Calculated properties

Compound, Symmetry, System, Method, Remark, Result
Sr2CoTaO6, "Fm-3m, no. 225", "substitutional Rb impurity at the Sr site, 1 in every 8 substituted", PBEsol, doubtful: two programs disagree under PBEsol, calculated maximum bandgap in the neighbourhood of the Fermi energy 0.740 eV
VPd2, "Immm, no. 71", "(100)-oriented surface, 6.7 Å thick film", PBEsol, -, mean nearest-neighbor separation 2.570 Å; geometric slab thickness excluding atomic radii 5.375 Å; minimum interatomic distance 2.411 Å
HfZr3Sb2P2, "P3m1, no. 156", "(11-20)-oriented surface, 3.8 Å thick film", HSE06, -, "near-Fermi-level density of states (DOS, window half-width ≈ 0.2 eV) 0.364 states/eV per atom"
Ta4Mo3, "C2/m, no. 12", "(100)-oriented surface, 5.1 Å thick film", PBEsol, -, vacuum work function 4.3 eV